First-principles data

According to HSE06-D3(BJ)//r2SCAN+rVV10, the reaction NH3(g) + CH3* → NH2* + CH4(g) (exchange with a surface group; the molecule's H atom bonds to the surface group's C atom, and the rest of the molecule stays on the surface) at a surface Ga atom on otherwise clean GaN(10-10) at ε∥ = −3.0% (N-H at a neighbouring site, 1.24 nm² periodic surface cell) (remark: not checked against measurements) has an E_ads before reaction (negative = bound) of -1.76 eV, a reaction energy from separated reactants to separated products of -0.69 eV, a reaction energy to the adsorbed product state, referenced to the separated reactants, before desorption of -0.99 eV and a product desorption energy of 0.30 eV.
At the ωB97M-V//r2SCAN+rVV10 level, the ligand transfer F* + Zn(CH3)2 → CH3* + ZnF(CH3), which hands CH3 to a top Al atom (originally bonded to 6 F) on α-AlF3(01-12) at its sixfold site (1.92 nm² cell) (remark: not checked against measurements) shows an E_ads before reaction (negative = bound) of -1.09 eV, a reaction energy from the separated reactants to the separated products of 0.96 eV, a reaction energy to the adsorbed products, referenced to the separated reactants, excluding desorption of 0.42 eV and an E_des of the gaseous product of 0.54 eV.
At the r2SCAN+rVV10 level, the reaction O-HfCl3* + H2O → O-HfCl2(OH)* + HCl (co-reactant's ligand exchange; following O-H* + HfCl4 → O-HfCl3* + HCl; the grafted Hf is bonded to one O and two OH of the surface) on hydroxylated α-Al2O3(0001), with 15.3 bridging OH per nm² (1.37 nm² cell) (remark: not checked against measurements) shows an E_ads before reaction (negative = bound) of -0.78 eV, a reaction energy from separated reactants to separated products of 0.39 eV, a reaction energy to the adsorbed product state, referenced to the separated reactants, before desorption of -0.17 eV and a product desorption energy of 0.56 eV.
At the rev-vdW-DF2//r2SCAN+rVV10 level, the ligand transfer F* + GaCl3 → Cl* + GaFCl2, which hands Cl to a top Hf atom (originally bonded to 5 F and 3 O) on fluorinated monoclinic HfO2(-111), with 18.3 F per nm² (1.31 nm² cell) (remark: not checked against measurements; the starting site has a lower form; the surface is metastable, as it has a lower form) shows an E_ads before reaction (negative = bound) of -0.65 eV.
According to RPBE//r2SCAN+rVV10, the reaction BH3(g) → BH2* + H* (dissociative adsorption; BH2 goes to the Ge atom and H to the Si atom) at the two atoms of one dimer (bare Si and bare Ge) on 2×1-reconstructed Si(001), otherwise H-terminated (periodic surface cell, 2.36 nm²) (remark: not checked against measurements) has an E_ads before reaction (negative = bound) of -1.41 eV.
At the rev-vdW-DF2//r2SCAN+rVV10 level, the reaction SnCl4(g) + H* → SnCl3* + HCl(g) (exchange with a surface group; the two bonds swap partners) at a surface Si atom at a step's edge on H/Si(001)-(2×1) with unrebonded SB-type steps (periodic surface cell, 4.73 nm²) (remark: not checked against measurements) shows an E_ads before reaction (negative = bound) of -0.37 eV, a reaction energy from separated reactants to separated products of -0.08 eV, a reaction energy to the adsorbed product state, referenced to the separated reactants, before desorption of -0.35 eV and a product desorption energy of 0.27 eV.
At the RPBE//r2SCAN+rVV10 level, the reaction SiH2Cl2(g) + H* → SiH2Cl* + HCl(g) (exchange with a surface group; the two bonds swap partners) at a surface Ge atom on H-covered Ge(001)-2×1 (2.56 nm² cell) (remark: not checked against measurements) shows an E_ads before reaction (negative = bound) of 0.27 eV, a reaction energy from separated reactants to separated products of 0.66 eV, a reaction energy to the adsorbed product state, referenced to the separated reactants, before desorption of 0.96 eV and a product desorption energy of -0.30 eV.
At the HSE06-D3(BJ)//r2SCAN+rVV10 with a CCSD(T) cluster correction level, the etch step (*O)3SiF + CH3F(g) → (*O)2SiF2 + *OCH3 (CH3F breaking the Si-O back bond) on F-terminated α-cristobalite SiO2(101) (4.9 F nm⁻²) (supercell cross-section 1.63 nm²) (remark: not checked against measurements) shows an adsorption energy E_ads before reaction (negative = exothermic) of -0.24 eV and a product energy relative to the separated reactants of 0.21 eV.
At the rev-vdW-DF2//r2SCAN+rVV10 level, the reaction O-AlMe(OiPr)* + H2O → O-Al(OH)(OiPr)* + CH4 (co-reactant's ligand exchange; following O-H* + AlMe2(OiPr) → O-AlMe(OiPr)* + CH4; the grafted Al is bonded to two O of the surface) on amorphous InGaZnO4 with 6.9 OH/nm² (periodic surface cell, 1.16 nm²) (remark: not checked against measurements; one patch of a glass that a learned potential made) shows an E_ads before reaction (negative = bound) of -0.81 eV, a reaction energy from separated reactants to separated products of -1.37 eV, a reaction energy to the adsorbed product state, referenced to the separated reactants, before desorption of -1.49 eV and a product desorption energy of 0.12 eV.
According to ωB97M-V//r2SCAN+rVV10, the ligand transfer F* + HI → I* + HF, which hands I to a top Zr atom (originally bonded to 5 F and 3 O) on fluorinated monoclinic ZrO2(-111) surface at a F coverage of 18.0 nm⁻² (1.33 nm^2 surface supercell) (remark: not checked against measurements; the starting site has a lower form; the surface is metastable, as it has a lower form) has an E_ads before reaction (negative = bound) of -0.41 eV, a reaction energy from the separated reactants to the separated products of 0.59 eV, a reaction energy to the adsorbed products, referenced to the separated reactants, excluding desorption of 0.21 eV and an E_des of the gaseous product of 0.38 eV.
At the RPBE//r2SCAN+rVV10 level, the reaction Ge2H6(g) → GeH3* + GeH3* (dissociative adsorption; GeH3 goes to the Si atom and GeH3 to the Sn atom) at the two atoms of one dimer (bare Si and bare Sn) on 2×1-reconstructed Si(001), otherwise H-terminated (periodic surface cell, 2.36 nm²) (remark: not checked against measurements) shows an E_ads before reaction (negative = bound) of 0.17 eV and a reaction energy from separated reactants to product of -1.34 eV.
At the HSE06-D3(BJ)//r2SCAN+rVV10 level, the reaction SiH4(g) → SiH3* + H* (dissociative adsorption; SiH3 goes to the Al atom and H to the N atom) at two top atoms that surface each other across a trough (bare Al and bare N) on clean (10-10) surface of AlN (periodic surface cell, 1.23 nm²) (remark: not checked against measurements) shows an E_ads before reaction (negative = bound) of -0.66 eV and a reaction energy from separated reactants to product of -1.82 eV.